The (100) surface of Fe7Si4O16 (space group P21/c) was studied in r2SCAN+U, where its adsorption energy for H$_2$O bound to a cationic metal or metalloid centre equals -1.38 eV, its adsorption energy for NH$_3$ bound to a cationic metal or metalloid centre equals -1.58 eV and its cation-site adsorption energy of H$_2$O relative to that of NH$_3$ equals 0.20 eV.

the γ-Fe$_2$SiO$_4$(01$\bar{1}$2) surface (on: cation) was studied in r2SCAN+U (remark: with the H2O split), where its adsorption energy for H$_2$O bound to a cationic metal or metalloid centre equals -1.76 eV and its cation-site adsorption energy of CO relative to that of H$_2$O equals 1.12 eV.

Within r2SCAN, the (110) surface of thortveitite-type Sc2Ge2O7 (space group C2/m) is found to have an adsorption energy for H$_2$O bound to a cationic metal or metalloid centre of -1.18 eV, an adsorption energy for NH$_3$ bound to a cationic metal or metalloid centre of -1.17 eV and a cation-site adsorption energy of H$_2$O relative to that of NH$_3$ of -0.01 eV.

Within r2SCAN+U, the TiMnO$_3$-II(11$\bar{2}$0) surface (remark: with the H2O split) is found to have an adsorption energy for H$_2$O bound to a cationic metal or metalloid centre of -1.33 eV and a cation-site adsorption energy of H$_2$O relative to that of NH$_3$ of -0.19 eV.

the V$_4$Bi$_6$CaO$_{20}$(010) surface (space group P$\bar{1}$) was studied in r2SCAN+U (remark: with the H2O split), where its adsorption energy for H$_2$O bound to a cationic metal or metalloid centre equals -1.11 eV and its cation-site adsorption energy of H$_2$O relative to that of NH$_3$ equals -0.11 eV.

Within r2SCAN, the (010) surface of K2MgWO2(PO4)2 (space group P1) (on: cation) (remark: with the H2O split) is found to have an adsorption energy for H$_2$O bound to a cationic metal or metalloid centre of -1.84 eV and a cation-site adsorption energy of H$_2$O relative to that of NH$_3$ of -0.11 eV.

The (01-12) surface of Ba2MnTiO6 (space group R-3m) (on: cation) was studied in r2SCAN+U (remark: with the H2O split), where its adsorption energy for H$_2$O bound to a cationic metal or metalloid centre equals -1.64 eV and its cation-site adsorption energy of H$_2$O relative to that of NH$_3$ equals -0.57 eV.

Within r2SCAN, the (100) surface of Ba8ZrTi7O24 (space group I4mm) (remark: with the H2O split) is found to have an adsorption energy for H$_2$O bound to a cationic metal or metalloid centre of -1.23 eV and a cation-site adsorption energy of H$_2$O relative to that of NH$_3$ of -0.19 eV.

the VMg$_2$O$_3$(10$\bar{1}$2) surface (space group P$\bar{3}$m1) was studied in r2SCAN+U, where its adsorption energy for H$_2$O bound to a cationic metal or metalloid centre equals -0.70 eV, its adsorption energy for CO bound to a cationic metal or metalloid centre equals -1.23 eV and its cation-site adsorption energy of CO relative to that of H$_2$O equals -0.53 eV.

The (0001) surface of NiAsO3 (space group P-31m) (on: cation) was studied in r2SCAN+U (remark: with the H2O split), where its adsorption energy for H$_2$O bound to a cationic metal or metalloid centre equals -2.43 eV.

Within r2SCAN+U, the TaFeSr$_2$O$_6$(001) surface (space group P2$_1$/c) (remark: with the H2O split) is found to have an adsorption energy for H$_2$O bound to a cationic metal or metalloid centre of -1.61 eV and a cation-site adsorption energy of CO relative to that of H$_2$O of 1.05 eV.

the Mn$_2$O$_4$B(011) surface (space group P2$_1$/c) (on: cation) was studied in r2SCAN+U (remark: with the H2O split), where its adsorption energy for H$_2$O bound to a cationic metal or metalloid centre equals -2.71 eV and its cation-site adsorption energy of CO relative to that of H$_2$O equals 2.32 eV.

The (10-11) surface of SrAs2O6 (space group P-31m) was studied in r2SCAN, where its adsorption energy for H$_2$O bound to a cationic metal or metalloid centre equals -0.90 eV, its adsorption energy for NH$_3$ bound to a cationic metal or metalloid centre equals -0.86 eV and its cation-site adsorption energy of H$_2$O relative to that of NH$_3$ equals -0.04 eV.

Within r2SCAN+U, the (013) surface of BaSm2CoO5 (space group Immm) (remark: with the H2O split) is found to have an adsorption energy for H$_2$O bound to a cationic metal or metalloid centre of -1.60 eV and a cation-site adsorption energy of H$_2$O relative to that of NH$_3$ of -0.81 eV.

Within r2SCAN+U, the monoclinic V$_2$O$_3$(011) surface is found to have an adsorption energy for H$_2$O bound to a cationic metal or metalloid centre of -1.20 eV, an adsorption energy for CO bound to a cationic metal or metalloid centre of -0.92 eV and a cation-site adsorption energy of CO relative to that of H$_2$O of 0.28 eV.

Within r2SCAN+U, the CoBiO$_3$(100) surface (space group Pnma) (on: cation) (remark: with the H2O split) is found to have an adsorption energy for H$_2$O bound to a cationic metal or metalloid centre of -1.09 eV and a cation-site adsorption energy of H$_2$O relative to that of NH$_3$ of -0.23 eV.